First-principles data

compound	space group	theory	result
BaGeI6O18	R3	DFT-r2SCAN	mean atoms-in-molecules (AIM) basin volume for Ba 25.1 Å3; mean atoms-in-molecules (AIM) basin volume for Ge 6.1 Å3; mean atoms-in-molecules (AIM) basin volume for I 15.8 Å3; mean atoms-in-molecules (AIM) basin volume for O 15.0 Å3
Sn2AuSe	R-3m	r²SCAN+rVV10	volume per atom 23.8 Å3/atom
MgRuSn	P4/nmm	DFT-r2SCAN	CIELAB lightness L* 75; a* (CIELAB colour) 2; b* value 8; C* (CIELAB color) 8
C16H18Cu4I4N6	P-1	r²SCAN+rVV10	energy separation between the two highest valence bands 0.00 eV